Calculated properties

TiSi₂O₆(001) surface in C2/c, 10.1 Å thick layer
functional: GGA-PBE
⟨d_NN⟩: 1.655 Å
distance between the top and bottom atomic planes of the slab: 10.28 Å
minimum nearest-neighbour distance: 1.561 Å

Zn₃SSeTe(112̄0) surface in P3m1, 8.2 Å thick layer
functional: GGA-PBE
⟨d_NN⟩: 2.404 Å
distance between the top and bottom atomic planes of the slab: 7.120 Å
minimum nearest-neighbour distance: 2.288 Å

VSiC₂(112̄0) surface in P3m1, 6.2 Å thick layer
functional: GGA-PBEsol
⟨d_NN⟩: 1.843 Å
distance between the top and bottom atomic planes of the slab: 4.816 Å
minimum nearest-neighbour distance: 1.791 Å

tetragonal scheelite BiVO₄(001) surface in I4₁/a, 11.6 Å thick layer
functional: GGA-PBEsol
⟨d_NN⟩: 1.822 Å
distance between the top and bottom atomic planes of the slab: 10.40 Å
minimum nearest-neighbour distance: 1.667 Å

o-HfO₂(100) surface in Pca2₁, 7.8 Å thick layer
functional: GGA-PBEsol
⟨d_NN⟩: 1.994 Å
distance between the top and bottom atomic planes of the slab: 7.298 Å
minimum nearest-neighbour distance: 1.963 Å

Li₂BaGa₂(100) surface in I4/mmm, 7.4 Å thick layer
functional: GGA-PBEsol
⟨d_NN⟩: 2.717 Å
distance between the top and bottom atomic planes of the slab: 6.060 Å
minimum nearest-neighbour distance: 2.422 Å

GaAl2Sb3 in P3m1, (11-20) surface, 4.4 Å film
functional: GGA-PBE
⟨d_NN⟩: 2.644 Å
distance between the top and bottom atomic planes of the slab: 2.789 Å
minimum nearest-neighbour distance: 2.642 Å

Mg₃ZnIn₂(010) surface in P6̄2m, 5.0 Å thick layer
functional: GGA-PBE
⟨d_NN⟩: 2.988 Å
distance between the top and bottom atomic planes of the slab: 3.388 Å
minimum nearest-neighbour distance: 2.926 Å

alpha-CdP₂(010) surface, 5.5 Å thick layer
functional: r²SCAN
⟨d_NN⟩: 2.321 Å
distance between the top and bottom atomic planes of the slab: 3.916 Å
minimum nearest-neighbour distance: 2.196 Å

W₅Mo(010) surface in Cmmm, 8.9 Å thick layer
functional: r²SCAN
⟨d_NN⟩: 2.680 Å
distance between the top and bottom atomic planes of the slab: 6.596 Å
minimum nearest-neighbour distance: 2.671 Å

Sc₂Ni₂Sn(100) surface in P4/mbm, 7.1 Å thick layer
functional: GGA-PBE
⟨d_NN⟩: 2.581 Å
distance between the top and bottom atomic planes of the slab: 5.600 Å
minimum nearest-neighbour distance: 2.488 Å

C11b Hf₂Cu(110) surface, 6.6 Å thick layer
functional: DFT-LDA
⟨d_NN⟩: 2.673 Å
distance between the top and bottom atomic planes of the slab: 4.281 Å
minimum nearest-neighbour distance: 2.658 Å

HfZr₂N₃(001) surface in Immm, 4.9 Å thick layer
functional: GGA-PBE
⟨d_NN⟩: 2.218 Å
distance between the top and bottom atomic planes of the slab: 3.055 Å
minimum nearest-neighbour distance: 2.210 Å

TaWMo₃(010) surface in Cm, 6.7 Å thick layer
functional: GGA-PBEsol
⟨d_NN⟩: 2.666 Å
distance between the top and bottom atomic planes of the slab: 4.450 Å
minimum nearest-neighbour distance: 2.640 Å

Sn₂SSe₃ in C2/m, 2D form, 1L nanosheet
functional: PBE+D3(BJ)
⟨d_NN⟩: 2.657 Å
thickness between the outermost atoms: 3.371 Å
lattice constant a: 3.790 Å
cell length b: 13.09 Å

Hg3Zn2CdS3Se3 in P31m, (10-10) surface, 12.4 Å film
functional: r²SCAN
⟨d_NN⟩: 2.418 Å
distance between the top and bottom atomic planes of the slab: 10.84 Å
minimum nearest-neighbour distance: 2.247 Å

WGeSi(100) surface in I4mm, 6.6 Å thick layer
functional: GGA-PBE
⟨d_NN⟩: 2.593 Å
distance between the top and bottom atomic planes of the slab: 5.210 Å
minimum nearest-neighbour distance: 2.540 Å

β-GaAlO₃(100) surface, 17.7 Å thick layer
functional: GGA-PBE
⟨d_NN⟩: 1.864 Å
distance between the top and bottom atomic planes of the slab: 15.87 Å
minimum nearest-neighbour distance: 1.824 Å

TiN, (110)-cut slab, thickness ~9 Å, Cr replacing the outermost Ti atoms
functional: GGA-PBE
⟨d_NN⟩: 1.987 Å
thickness between the outermost atoms: 7.365 Å
distance from a substituted site to the nearest host atom in the film: 1.891 Å

K₅Sr₂As₃(100) surface in I4/mmm, 5.4 Å thick layer
functional: GGA-PBEsol
⟨d_NN⟩: 3.184 Å
distance between the top and bottom atomic planes of the slab: 8.538 Å
minimum nearest-neighbour distance: 3.035 Å

InAl₂As₃(112̄0) surface in P3m1, 6.2 Å thick layer
functional: GGA-PBE
⟨d_NN⟩: 2.499 Å
distance between the top and bottom atomic planes of the slab: 4.922 Å
minimum nearest-neighbour distance: 2.449 Å

Mg₄ZnO₅(100) surface in C2/m, 17.2 Å thick layer
functional: r²SCAN
⟨d_NN⟩: 2.021 Å
distance between the top and bottom atomic planes of the slab: 16.22 Å
minimum nearest-neighbour distance: 1.859 Å

B2 CoFe in Pm-3m, (110) surface, 7.9 Å film
functional: GGA-PBEsol
⟨d_NN⟩: 2.379 Å
distance between the top and bottom atomic planes of the slab: 5.989 Å
minimum nearest-neighbour distance: 2.332 Å

L10 NiFe in P4/mmm, (101) surface, 12.4 Å film
functional: GGA-PBE
⟨d_NN⟩: 2.485 Å
distance between the top and bottom atomic planes of the slab: 10.23 Å
minimum nearest-neighbour distance: 2.475 Å